* PbSi₆C₅Ge₂ (space group No. 160): rev-vdW-DF2 volume 15 Å³ per atom